First-principles data

When orthorhombic Pca2₁ HfO<sub>2</sub> ((001) thin film, +2% biaxial misfit strain, collective polarization reversal with the roles of the polar and spacer layers interchanged) is calculated with r²SCAN+rVV10 (remark: this method missed its lab check; the path passes a structure below both polar states; real films switch at far lower fields), the theoretical intrinsic coercivity from the steepest slope of the polarization-reversal path, forward is 38.8 MV/cm and the backward intrinsic coercive field (maximum-slope estimate from the switching path) is 23.4 MV/cm.
We ran r²SCAN+rVV10 on polar Pca2₁ HfO<sub>2</sub> with cation-site Ta and anion-site N fractions of 12.5% and 6.25% respectively (zero stress, single Hf<sub>28</sub>Ta<sub>4</sub>O<sub>60</sub>N<sub>4</sub> SQS cell, homogeneous polarization switching with polar and spacer layers interchanged) (remark: this method missed its lab check; real films switch at far lower fields) and found that its theoretical intrinsic coercivity from the steepest slope of the polarization-reversal path, forward is 14.9 MV/cm and its backward intrinsic coercive field (maximum-slope estimate from the switching path) is 11.6 MV/cm.
We ran DFT-PBEsol on polar orthorhombic (Pca21) ZrO2 with Gd on 3.12% of the cation sites, Sc on 3.12% of the cation sites and compensating vacancies on 1.56% of the O sites (stress-free, one quasi-random Zr30GdScO63 cell, uniform polarization reversal through the tetragonal structure) (remark: the same calculation in r2SCAN+rVV10 missed its lab check; real films switch at far lower fields) and found that its theoretical intrinsic coercivity from the steepest slope of the polarization-reversal path, forward is 8.3 MV/cm and its backward intrinsic coercive field (maximum-slope estimate from the switching path) is 7.2 MV/cm.
We ran DFT (r2SCAN) on polar orthorhombic (Pca21) ZrO2 with Sc on 6.25% of the cation sites and compensating vacancies on 1.56% of the O sites ((001) film at -2% biaxial strain, one quasi-random Zr30Sc2O63 cell, uniform polarization reversal with the polar and spacer layers swapping roles) (remark: the same calculation in r2SCAN+rVV10 missed its lab check; real films switch at far lower fields) and found that its theoretical intrinsic coercivity from the steepest slope of the polarization-reversal path, forward is 8.3 MV/cm and its backward intrinsic coercive field (maximum-slope estimate from the switching path) is 7.0 MV/cm.
We ran DFT (LDA) on polar orthorhombic (Pca21) HfO<sub>2</sub> with Ti on 18.8% of the cation sites (stress-free, one Hf<sub>26</sub>Ti<sub>6</sub>O<sub>64</sub> SQS, homogeneous ferroelectric reversal along the tetragonal-mediated path) (remark: the same calculation in r2SCAN+rVV10 missed its lab check; the tetragonal structure is distorted; real films switch at far lower fields) and found that its theoretical intrinsic coercivity from the steepest slope of the polarization-reversal path, forward is 17.6 MV/cm and its backward intrinsic coercive field (maximum-slope estimate from the switching path) is 13.3 MV/cm.
We ran r²SCAN+rVV10 on wurtzite Al<sub>0.75</sub>Sc<sub>0.25</sub>N containing 2.08 at.% gadolinium relative to total cations (zero external stress, single Al<sub>35</sub>Sc<sub>12</sub>GdN<sub>48</sub> SQS cell, concerted ferroelectric switching via layered hexagonal geometry) (remark: this method missed its lab check; real films switch at far lower fields) and found that its theoretical intrinsic coercivity from the steepest slope of the polarization-reversal path, forward is 18.0 MV/cm and its backward intrinsic coercive field (maximum-slope estimate from the switching path) is 17.0 MV/cm.
When Pca2₁ Hf<sub>0.5</sub>Zr<sub>0.5</sub>O<sub>2</sub> with 3.12% Mg on cation sites, compensated by vacancies on 1.56% of O sites (Zr<sub>16</sub>Hf<sub>15</sub>MgO<sub>63</sub> SQS (one configuration), (111) film strained biaxially by -2%, collective polarization reversal with role reversal of polar and spacer layers) is calculated with DFT-PBEsol (remark: the same calculation in r2SCAN+rVV10 missed its lab check; real films switch at far lower fields), the theoretical intrinsic coercivity from the steepest slope of the polarization-reversal path, forward is 9.0 MV/cm and the backward intrinsic coercive field (maximum-slope estimate from the switching path) is 5.7 MV/cm.